{"formula": "Li3GdSb2", "sg": "P-3m1", "case": "on the lattice of Li3AcSb2", "xc": "DFT (PBEsol)", "density of states within about 0.2 eV of the Fermi level [states/eV per atom]": 1.813, "spin polarisation near the Fermi level [%]": -96.91, "largest spin moment on one atom [μB]": 6.751}
{"formula": "Ir2FeMo", "sg": "P4/mmm, No. 123", "xc": "r2SCAN+SOC", "density of states within about 0.2 eV of the Fermi level [states/eV per atom]": 0.639}
{"formula": "AlPtCuTi", "sg": "F-43m, No. 216", "xc": "rev-vdW-DF2", "density of states within about 0.2 eV of the Fermi level [states/eV per atom]": 0.417, "mean Fermi velocity [10⁵ m/s]": 2.590}
{"formula": "HfMnAuRh", "sg": "F-43m", "xc": "LAK", "density of states within about 0.2 eV of the Fermi level [states/eV per atom]": 0.548, "mean Fermi velocity [10⁵ m/s]": 6.315, "spin polarisation near the Fermi level [%]": -11.95, "largest spin moment on one atom [μB]": 4.167}